DFT results

When the (110) tetragonal Nb9VO25 surface (I-4) is calculated with DFT-r2SCAN, the E_surf is 0.90 J/m^2. We ran r2SCAN+rVV10 on cubic La4GaTe3 (Pm-3m) and found that its magnetization M is 0.00 Bohr magnetons per atom. We ran vdW-DF-cx on trigonal Nb9Se16 (P-3m1) and found that its magnetization M is 0.00 Bohr magnetons per atom. When In2Si2O7 (C2/m) is calculated with DFT-HSE06, the electron complexity factor (HSE06) is 1, the HSE06 conduction-band effective mass in the light-mass direction is 0.37 m_e, the HSE06 electron effective mass along the heaviest direction is 0.43 m_e, the assured HSE06 conduction-band complexity factor is 1, the assured electron density-of-states effective mass (HSE06) is 0.39 m_e and the minimum vertical separation between the two lowest conduction bands near the CBM (HSE06, up to 5 eV) is 3.53 eV. We ran DFT-r2SCAN on triclinic Ti2TaNb2O7(PO4)3 (P1) and found that its K0 is 122 GPa. When the (110) tetragonal Cu2BeSiS4 surface (I-4) (against: water) is calculated with r2SCAN+rVV10 (remark: a learned potential puts a cut that couldn't be used 0.14 J/m² lower), the VBM depth below vacuum (semi-local functional) is 5.46 eV and the electron affinity χ from a semilocal functional is 3.35 eV. When Li15Ni2Co15C64O64 (R3m) is calculated with DFT-HSE06, the computed band gap is 2.22 eV. We ran DFT-r2SCAN on Ti2V2AlC3 (P63/mmc) and found that its mass density is 4.89 g/cm^3, its E_compound − E_competing phases is -5 meV/atom, its cohesive energy per atom is 6.44 eV atom⁻¹ and its density of states at the Fermi level is 0.32 per eV per atom. When Ba5NiBi2 (Pbam) is calculated with DFT-r2SCAN, the enthalpy of formation is -0.71 eV atom⁻¹. When hexagonal ErB3C3 (P-62m) is calculated with r2SCANh (remark: 4f levels left out), the computed band gap is 0.90 eV. We ran HSE06+D3 on rhombohedral BiRhO3 (R-3) and found that its V/N is 14.0 Å³/atom. When monoclinic Cu5TaO6 (C2/m) is calculated with r2SCAN+U+rVV10, the G-modulus is 37 GPa and the E is 102 GPa. We ran DFT-r2SCAN on PbYO (P4/nmm) and found that its V/N is 21.0 Å³/atom. We ran DFT-r2SCAN on orthorhombic MgZn2Be3S6 (Pna2_1) and found that its V/N is 17.3 Å³/atom. When orthorhombic ordered In0.5Ga0.5S (Pmn2_1) is calculated with DFT-r2SCAN, the mass density is 4.44 g/cm^3, the E_compound − E_competing phases is 54 meV/atom and the cohesive energy per atom is 3.46 eV atom⁻¹. When trigonal TlSnSbO6 (P312) is calculated with DFT-r2SCAN, the V/N is 12.8 Å³/atom. When a dilute O solute in ScTaN2 (P63/mmc) is calculated with DFT-r2SCAN, the enthalpy of solution of O substituting for N is -3.90 eV, the heat of solution of oxygen on the nitrogen sublattice at the solubility limit is 1.60 eV and the volume change per O atom substituting for N is 0.4 Å3. When TaNiP (Pnma) is calculated with DFT-r2SCAN, the magnetization M is 0.00 Bohr magnetons per atom. When orthorhombic Na2La2Ag(BO3)3 (Amm2) is calculated with DFT-HSE06, the computed band gap is 4.57 eV. We ran DFT-r2SCAN on hexagonal Sc2B2Bi (P-6m2) and found that its G-modulus is 74 GPa and its E is 182 GPa. When tetragonal Mg3In2Sn3As8 (P-42m) is calculated with r2SCAN+rVV10, the K0 is 55 GPa. We ran r2SCAN+rVV10 on orthorhombic NaPtGa2 (Pnma) and found that its G-modulus is 33 GPa and its E is 86 GPa. When Li6Cu4MgZn4Si5S20 (I-4) is calculated with DFT-r2SCAN, the G-modulus is 28 GPa and the E is 74 GPa. When triclinic trivanadium tetrasulfide (P1) is calculated with DFT-r2SCAN, the maximum local magnetic moment is 2.23 μ_B, the saturation magnetisation μ_0M_s is 0.03 T and the Fermi-level spin polarization magnitude is 5 %. When CaMg5Ni2O8 (I4/mmm) is calculated with r2SCAN+U+rVV10, the smallest splitting between the lowest and next conduction bands near the conduction band minimum is 0.60 eV, the effective electron mass mn* in the direction of lowest mass is 1.57 m_e, the electron effective mass in the heaviest direction is 1.61 m_e, the splitting between the spin-up and spin-down conduction band minima is 0.00 eV, the energy of the next band above the CBM at the same k-point, relative to the CBM is 0.81 eV and the minimum splitting between the top two valence bands near the VBM is 0.14 eV. We ran DFT-PBEsol on monoclinic Cs3TlLa4Ta4WO21 (Pm) and found that its enthalpy of formation is -2.82 eV atom⁻¹. When monoclinic ordered Ga0.5Al0.5IrTe4 (P2/m) is calculated with r2SCAN+D4, the mass density is 8.18 g/cm^3, the E_compound − E_competing phases is 84 meV/atom and the density of states at the Fermi level is 0.43 per eV per atom. We ran DFT-HSE06 on Si14B4C17 (R3m) and found that its V/N is 10.0 Å³/atom. We ran DFT-r2SCAN on monoclinic KBi3O5 (Pc) and found that its magnetization M is 0.00 Bohr magnetons per atom. When monoclinic Hf4Nb6InSn4C8 (P2/m) is calculated with DFT-r2SCAN, the mass density is 8.98 g/cm^3, the E_compound − E_competing phases is 47 meV/atom, the cohesive energy per atom is 6.74 eV atom⁻¹ and the density of states at the Fermi level is 0.27 per eV per atom. When the (101) monoclinic Eu4ZrN4 surface (C2/m) is calculated with DFT-r2SCAN, the work function Φ is 2.29 eV. We ran DFT-r2SCAN on the (116) tetragonal ordered In0.5Al0.5Sb surface (I-42d) and found that its E_surf is 0.63 J/m^2.